Calculated properties

Compound & Space group & Case & Theory & Remark & net spin moment [μB per atom] & experiment \\
\hline
EuCsTe2 & P63/mmc, hexagonal & - & PBEsol+SOC & - & 1.55 & - \\
PdIrCo2 & P21/m, monoclinic & - & r2SCAN & - & 1.23 & - \\
MnTiTe4 & C2/m, monoclinic & - & r2SCAN+rVV10 & - & 0.56 & - \\
Cr2Br7Cl & Cm, monoclinic & at the lattice parameters of Mo2Br7Cl & r2SCAN & - & 0.40 & - \\
Y2Fe3RuGe4 & C222 & - & vdW-DF-C09 & - & 0.15 & - \\
AlCoIrMn & P4/nmm, tetragonal & - & HSE06 & - & 1.34 & - \\
In3Ir4Fe & P4/mmm, tetragonal & (001) in-plane biaxial strain of +1.2% & PBEsol & - & 0.53 & - \\
MoFe7 & P-6m2 & - & vdW-DF-C09 & - & 0.00 & - \\
Ni2AgIO6 & R3, rhombohedral & (0001) in-plane biaxial strain of -1% & HSE06 & not the ground state & 0.40 & - \\
WMo2Co & R-3m & - & PBEsol & - & 0.21 & - \\
Co4Nb2Si3 & P-3m1, trigonal & at the lattice parameters of Nb2Co4Al3 & PBEsol & - & 0.41 & - \\
BaRhF6 (barium hexafluoridorhodate(IV)) & R-3m, rhombohedral & - & TM & - & 0.12 & - \\
CrMoS4Cl & P4/nmm & - & rVV10 & - & 0.00 & - \\
Pd5VSi & P4/mmm, tetragonal & at the lattice parameters of TiPd5Si & r2SCAN & - & 0.23 & - \\
WCo3 & Pm-3n & spins ferromagnetic & PBEsol & - & 0.67 & - \\
Ga2Mn2Si & P-3m1, trigonal & - & WC & - & 0.73 & - \\
NiCN2 & P63/mmc & on the lattice of PbCN2 & mBEEF & - & 0.50 & - \\
BaSr2FeO5 & Immm & spins alternating (001) planes & WC & doubtful & 0.00 & - \\
Ni4MnY2P3 & P-4m2, tetragonal & - & MS1 & - & 0.39 & - \\
FeCo & Cmme, orthorhombic & - & LDA & - & 2.03 & FeCo (CuZn type, Pm-3m): saturation moment per atom 2.35 μB (0 K, ordered state) \\
SnCoIrMn & F-43m, cubic & under uniaxial strain of +2% in the [110] direction, other dimensions fixed & r2SCAN & - & 1.27 & - \\
FePdNi6 & P4/mmm & - & r2SCAN & - & 0.97 & - \\
V2ZnO4 & I41/amd, tetragonal & pressurized to 4 GPa & PBEsol & - & 0.00 & - \\
AlCo2Mn & Fm-3m, cubic & (001) in-plane biaxial strain of -0.75% & PBEsol+SOC & - & 1.00 & unstrained AlCo2Mn (Fm-3m): saturation moment per atom 1 μB \\